Computed values

[DFT (PBEsol)] ordered Mg0.5Zn0.5O in P-4m2, #115, P = 4 GPa: dilatation ΔV/V = -2.801 %
[rVV10] Ni11Ge2Te4 in P4mm, #99, P = 4 GPa: dilatation ΔV/V = -4.625 %